Computed values

Within harmonic transition-state theory on r2SCAN+rVV10//rev-vdW-DF2, the surface reaction CHCHCHC_ads → CCHCHC_ads + H_ads on single-crystal Rh(111) (remark: the same calculation in rev-vdW-DF2 missed its lab check on barriers; the slab's lower magnetic state isn't used) is found to have a log10 of the forward rate constant in s⁻¹ (200 °C) of 11.0, a log10 of the forward rate constant in s⁻¹ (300 °C) of 11.4, a log10 of the forward rate constant in s⁻¹ (400 °C) of 11.7 and a log10 of the backward rate constant in s⁻¹ (300 °C, per site at unit coverages) of 7.8. the intermediate in the aqueous cleavage of the Si-F bond of Si(OSiH3)(OH)2-F (a cluster model of fluorinated SiO2) by OH⁻ (3 further explicit waters, etchant at 1 mol/L, associative path; at this point: adduct) was studied in ωB97M-V/SMD//B3LYP-D4, where its Si-F Wiberg bond order (bond to the leaving group) equals 0.49, its intrinsic atomic orbital charge on the central Si equals 1.90 e and its intrinsic atomic orbital charge on the leaving F equals -0.66 e. Within PBEsol, B4Ti3 [#71] (remark: not checked against measurements) is found to have an electron-phonon coupling constant λ of 0.208, a transport electron-phonon coupling constant λ_tr (along a) of 0.242, a transport electron-phonon coupling constant λ_tr (along b) of 0.229, a transport electron-phonon coupling constant λ_tr (along c) of 0.215 and a logarithmic average phonon energy ω_log of 45.2 meV. A Cl_{C}-Va_{Si} pair in 4H-silicon carbide [#186] (4H polytype, charge +2, spin 3/2, on the hexagonal site of Si and the quasi-cubic site of C, about Cs symmetry, nucleus: C with 3 Si at 1.84 to 1.85 Å, with the most spin, mean of 3 alike) was studied in r2SCAN on HSE06 geometries (remark: a state with opposed spins is lower; the ground state is unsure), where its net spin on the atom (in its Voronoi cell) equals 0.750 electrons. Within RPBE on rescaled r2SCAN geometries, an isolated 0.59 nm thick (101) slab of MoSi2 (molybdenum disilicide) [#139] (6 atomic layers, both faces Si-terminated and cut 0.99 Å above the next Mo layer, 300 K, current along [010]) (remark: not checked against measurements) is found to have a ballistic conductance per width of 4.94 G₀/nm, a ballistic conductance per cross-sectional area of 0.641 ×10¹⁵ S/m², a ratio to the bulk's ballistic conductance per area of 5.74 and a ratio to the bulk's conductivity (at the same constant relaxation time) of 4.12. Within transition-state theory with Eckart tunneling on PBE0-D3(BJ)//ωB97X-D3(BJ), the gas-phase reaction Si(CH3)3(NHSi(CH3)3) + Si(OH)3(Si(OH)3) → Si(CH3)3(Si(OH)3) + Si(CH3)3(NHSi(OH)3) (second reactant: a molecular model of an oxygen vacancy, which is an Si-Si bond; surface modeled: silica) (remark: not checked against measurements) is found to have a log10 of the rate constant in cm³ molecule⁻¹ s⁻¹ (100 °C, high-pressure limit) of -34.7, a log10 of the rate constant in cm³ molecule⁻¹ s⁻¹ (200 °C, high-pressure limit) of -31.3, a log10 of the rate constant in cm³ molecule⁻¹ s⁻¹ (300 °C, high-pressure limit) of -29.2 and a log10 of the rate constant in cm³ molecule⁻¹ s⁻¹ (400 °C, high-pressure limit) of -27.6. Within r2SCAN+rVV10, the etch step (*O)Si(OH)3 + HF(g) → *OH + SiF(OH)3(g) (HF breaking the last Si-O back bond; once the site has reacted with 2 H2O) on α-cristobalite SiO2(101) with 4.9 single silanols per nm² (1.63 nm² cell) is found to have a Si-F distance at the transition state (a bond that the reaction forms) of 1.90 Å, a O-H distance at the transition state (a bond that the reaction forms) of 1.20 Å, a F-H distance at the transition state (a bond that the reaction breaks) of 1.17 Å, a Si-O distance at the transition state (a bond that the reaction breaks) of 1.80 Å and a lower bound on the transition state's imaginary frequency of 709 cm-1. the gas-phase reaction Pb(OMe)2 → Pb(OMe) + OMe was studied in CCSD(T)//PBE0-D3(BJ) (remark: not checked against measurements), where its bond dissociation enthalpy at 298 K equals 276.0 kJ/mol. Within HISS + transition-state theory with r2SCAN prefactors, O-site vacancy in amorphous quaternary In–Ga–Zn–O, In:Ga:Zn = 2:1:1 (171-atom sample no. 5) (remark: a learned potential made the glass; not checked against measurements) is found to have a log10 of the defect's diffusivity in cm²/s (at 100 °C, Fermi level at the conduction band minimum, with trapping at charge 0) of -32.1, a log10 of the defect's diffusivity in cm²/s (at 200 °C, Fermi level at the conduction band minimum, with trapping at charge 0) of -25.6, a log10 of the defect's diffusivity in cm²/s (at 300 °C, Fermi level at the conduction band minimum, with trapping at charge 0) of -21.3 and a log10 of the defect's diffusivity in cm²/s (at 400 °C, Fermi level at the conduction band minimum, with trapping at charge 0) of -18.3. Within PBE0-D3(BJ)//ωB97X-D3(BJ), the AsBr2 + H channel of gas-phase AsHBr2 dissociation (remark: not checked against measurements) is found to have a bond dissociation energy at 0 K of 2.64 eV. Within r2SCAN+rVV10, charge-compensated Y/Ce co-doped polar orthorhombic HfO2 (Pca2_1) with Y on 12.5% and Ce on 6.25% of cation sites and vacancies on 3.12% of O sites (stress-free, one quasi-random Hf26Y4Ce2O62 cell) (remark: the polar phase is strongly distorted) is found to have a volume per cation site of 34.17 Å³ and a mean polar displacement of the anions from their fluorite sites of 0.161 Å. Within ωB97M-V//PBE0-D3(BJ), gaseous HfCl (remark: spin-orbit coupling is treated only roughly) is found to have a ground-state spin multiplicity of 2. a Si dangling bond (backed by two Si and one O) near the interface of HfO2/SiO2 on Si(001) (model 2) (0.5 Å into the Si from interface 1, the upper (001) face of Si against SiO2, total charge +1, reaction: Si-H + H in a bond of the channel → bare Si + H2) was studied in HSE06 (remark: one path at one site in one model; this method missed its lab check), where its energy of the initial state relative to the neutral dangling bond alone, H2 in the gas and a hole at the valence edge of Si equals -0.72 eV, its energy of the transition state relative to the neutral dangling bond alone, H2 in the gas and a hole at the valence edge of Si equals 0.45 eV and its energy of the final state relative to the neutral dangling bond alone, H2 in the gas and a hole at the valence edge of Si equals -0.31 eV. AlRe2 [#139] (stoichiometric crystal) was studied in r2SCAN + transition-state theory with r2SCAN vibrations (remark: this method missed its lab check on diffusion in compounds; the path's top is no true saddle, so the barrier is a little low; a lower path may exist), where its Arrhenius activation energy at 300 °C of the net-transport (not tracer) diffusivity of Re (along c) equals 6.48 eV, its log10 of the net-transport (not tracer) diffusivity of Re in cm²/s at 100 °C (along c) equals -86.5, its log10 of the net-transport (not tracer) diffusivity of Re in cm²/s at 300 °C (along c) equals -56.0, its log10 of the net-transport (not tracer) diffusivity of Re in cm²/s at 400 °C (along c) equals -47.5, its prefactor of the net-transport (not tracer) diffusivity of Re (along c) equals 10 cm²/s and its activation volume of the net-transport (not tracer) diffusivity of Re (along c) equals 0.89 atomic volumes. Within RPBE//rev-vdW-DF2, the reaction 4 IrAl(s) + Ir(acac)3(g) → 2 Al2O3(s) + 5 Ir(s) + 39/4 C(s) + 21/4 CH4(g) (acac: acetylacetonate) (remark: this method missed its lab check, putting depositions too far uphill) is found to have an electronic reaction energy of -13.85 eV, a reaction free energy with each gas at 1 bar (200 °C) of -15.99 eV, a reaction free energy with each gas at 1 bar (300 °C) of -16.34 eV and a reaction free energy with each gas at 1 bar (400 °C) of -16.68 eV. Within r²SCAN, a Ge_{Al} center in B2 ruthenium aluminide [#221] (remark: not checked against measurements) is found to have a relaxation volume of 0.0 Å³, a slope of the formation energy with tensile biaxial strain in the (001) plane of -1 meV/% and a slope of the formation energy with tensile strain under uniaxial stress along [100] of 0 meV/%. Within HSE06 (partly with r2SCAN force constants) + T-matrix and Boltzmann transport, a Ge_{Al} center in zinc-blende aluminum antimonide (charge +1, no free-carrier scattering, 1e20 defects/cm³) (remark: the same calculation in r2SCAN missed its lab check on dopants that give free carriers; the defect's scattering is probably a little low) is found to have a reduction of the lattice thermal conductivity at 300 K of 33 % and an added thermal resistivity at 300 K of 7.1 m K/kW. STHs (O-O peroxide defect, q = +2) in a-In-Zn-O (In/Zn = 2/1) (charge +2, as a peroxide ion, with O bonded to Zn at 1.97 Å, In at 2.46 Å, and O bonded to In at 2.27 Å, In at 2.37 Å, In at 2.48 Å) was studied in r²SCAN (remark: a learned potential made the glass), where its O-O bond length equals 1.495 Å, its highest harmonic wavenumber of the defect's atoms, with the host held equals 836 cm-1 and its mean Bader charge of that O equals -0.71 e. Within transition-state theory on rev-vdW-DF2//r2SCAN+rVV10 (no better than guessing on published processes), the initial uptake of MoCl5 after the inhibitor trimethoxy(propyl)silane (100 Pa; a layer with a one-molecule gap in each cell wherever it stays) on bare Pt(111) versus amorphous SiO2 with 4.1 OH per nm² (precursor at 10 Pa) (remark: this method missed its lab check on sticking probabilities; first steps on ideal surfaces, not a film's selectivity; one patch of a glass that a learned potential made; the limits are for a further step that takes 1 s or no time; the slab has a lower form; this approach missed its lab check on selectivity; uptake on Pt(111) is rough; uptake on SiO2 may be too low) is found to have a lower limit of log10 of the uptake rate on Pt(111) over that on SiO2 (550 °C) of 0.3 and a upper limit of log10 of the uptake rate on Pt(111) over that on SiO2 (550 °C) of 2.8. wurtzite AlN with Ca on 8.33% of the cation sites and Hf on 8.33% of the cation sites (stress-free, one quasi-random Al40Ca4Hf4N48 cell) was studied in r²SCAN, where its static permittivity perpendicular to c (at fixed strain) equals 8.74 and its static permittivity along c (at fixed strain) equals 10.98. titanium adatom layer on the silicon-terminated (111) surface of TiSi2 in the C54 structure (1.36 nm² cell) was studied in RPBE//rev-vdW-DF2 (remark: not checked against measurements; lies above a mixture of thinner and denser layers in rev-vdW-DF2; the program warned about an electronic state; may be far too high, as forms that rebuild the surface were set aside), where its mean formation energy per adsorbate (13.2 per nm², against Ti(s)) equals 0.06 eV. Within r2SCAN+rVV10, the reaction MoCp2H2 → C10H11Mo* + H* (by C-H scission; MoCp2H2 = bis(cyclopentadienyl)dihydridomolybdenum) on clean Ru(0001) (1.01 nm² cell) (remark: crowded by its periodic images) is found to have a Bader charge of the reacting C atom at the transition state of -0.24 e and a Bader charge of the reacting H atom at the transition state of -0.04 e. a free-standing Hf0.5Zr0.5O2 slab (parent phase: monoclinic P21/c, orientation: (100), cation layers: 6) (Hf and Zr in alternate planes, with 1 HF taken up on each face per 27 Å² cell) was studied in PBEsol on r2SCAN+rVV10 geometries (remark: not checked against measurements), where its surface energy (mean of both faces, relative to the crystal and free HF at 0 K) equals 0.42 J/m2, its energy relative to the bulk monoclinic (P21/c) phase and free HF at 0 K equals 120.8 meV per cation and its energy change from the bare film (per HF taken up, negative if favorable) equals -2.181 eV. An O atom (bonded to H and C; donating an H bond to F) of intact adsorbed HCOOH on amorphous Al2O3 surface with F at an areal density of 7.2 atoms/nm² (coverage 0.90 per nm²) was studied in r2SCAN+rVV10 (remark: one small patch, and a learned potential made the glass; the surface is metastable, as it has a lower form), where its bond length O-H equals 1.00 Å, its bond length O-C equals 1.28 Å, its hydrogen-bond length from H to its acceptor (donated to F) equals 1.65 Å and its height above the adsorbate-free surface's top heavy atom equals 1.0 Å.